[harmonic transition-state theory on optB88-vdW//rev-vdW-DF2] reaction of adsorbed Cp with adsorbed atomic O to form adsorbed cyclo[CCHCHCHCH] and adsorbed OH on Ru(10-11) (remark: the same calculation in rev-vdW-DF2 missed its lab check on barriers): log10 of the forward rate constant in s⁻¹ (200 °C, per site at unit coverages) = -1.4, log10 of the forward rate constant in s⁻¹ (300 °C, per site at unit coverages) = 1.2, log10 of the forward rate constant in s⁻¹ (400 °C, per site at unit coverages) = 3.0, log10 of the backward rate constant in s⁻¹ (300 °C, per site at unit coverages) = 6.2
[harmonic transition-state theory on RPBE//rev-vdW-DF2] decomposition of surface-bound SiCl2CH3 to surface-bound SiClCH3 and chlorine adatom on Mo(110) (remark: further bonds break past the saddle): log10 of the forward rate constant in s⁻¹ (200 °C) = 12.2, log10 of the forward rate constant in s⁻¹ (300 °C) = 12.3, log10 of the forward rate constant in s⁻¹ (400 °C) = 12.4, log10 of the backward rate constant in s⁻¹ (300 °C, per site at unit coverages) = 8.6
[harmonic transition-state theory on rev-vdW-DF2] the reaction Rh(acac)(CO)2* + O* → Rh(CH3C(O)CHC(CH2)O)(CO)2* + OH* on Rh(111) precovered with 7.6 O per nm², 1.57 nm² cell, acac: acetylacetonate (remark: this method missed its lab check on clean surfaces' barriers; the layer rearranges into a higher form than its reference, and a lower one may exist; the search may have missed a lower arrangement of the layer; may be too fast, as any rise to the separated fragments isn't counted): log10 of the forward rate constant in s⁻¹ (200 °C, per site at unit coverages) = 3.9, log10 of the forward rate constant in s⁻¹ (300 °C, per site at unit coverages) = 5.4, log10 of the forward rate constant in s⁻¹ (400 °C, per site at unit coverages) = 6.4
[harmonic transition-state theory on rev-vdW-DF2] the reaction cyclo[C(CH3)(SiI)CHCHCHCH]* → (MeCp)* + SiI* on Si-terminated ZrSi2(021) (axes c < a < b) (remark: this method missed its lab check on barriers): log10 of the forward rate constant in s⁻¹ (200 °C) = 11.8, log10 of the forward rate constant in s⁻¹ (300 °C) = 12.2, log10 of the forward rate constant in s⁻¹ (400 °C) = 12.5, log10 of the backward rate constant in s⁻¹ (300 °C, per site at unit coverages) = 4.0
[harmonic transition-state theory on optB88-vdW//rev-vdW-DF2] surface step SiF2N(CH3)2(ads) → SiFN(CH3)2(ads) + F(ads) on CsCl-structured RuSi(110) with mixed Ru/Si termination (remark: the same calculation in rev-vdW-DF2 missed its lab check on barriers): log10 of the forward rate constant in s⁻¹ (200 °C) = 4.9, log10 of the forward rate constant in s⁻¹ (300 °C) = 6.5, log10 of the forward rate constant in s⁻¹ (400 °C) = 7.7, log10 of the backward rate constant in s⁻¹ (300 °C, per site at unit coverages) = 11.6
[harmonic transition-state theory on rev-vdW-DF2] bond-breaking step that turns adsorbed SiH2F into adsorbed SiHF plus hydrogen adatom on Co/Si-terminated CoSi(100) (remark: this method missed its lab check on barriers): log10 of the forward rate constant in s⁻¹ (200 °C) = 10.6, log10 of the forward rate constant in s⁻¹ (300 °C) = 11.1, log10 of the forward rate constant in s⁻¹ (400 °C) = 11.4, log10 of the backward rate constant in s⁻¹ (300 °C, per site at unit coverages) = 13.0
[harmonic transition-state theory on rev-vdW-DF2] the reaction NH3* + O* → NH2* + OH* on Ni(111) (remark: this method missed its lab check on barriers; a lower minimum lies just before the saddle): log10 of the forward rate constant in s⁻¹ (200 °C, per site at unit coverages) = 2.9, log10 of the forward rate constant in s⁻¹ (300 °C, per site at unit coverages) = 4.7, log10 of the forward rate constant in s⁻¹ (400 °C, per site at unit coverages) = 5.9
[harmonic transition-state theory on rev-vdW-DF2] the reaction CH3CO* + O* → CH2CO* + OH* on Ir(111) (remark: this method missed its lab check on barriers; the barrier may be too low, as DFT didn't follow the whole path): log10 of the forward rate constant in s⁻¹ (200 °C, per site at unit coverages) = -0.3, log10 of the forward rate constant in s⁻¹ (300 °C, per site at unit coverages) = 1.8, log10 of the forward rate constant in s⁻¹ (400 °C, per site at unit coverages) = 3.3, log10 of the backward rate constant in s⁻¹ (300 °C, per site at unit coverages) = 6.9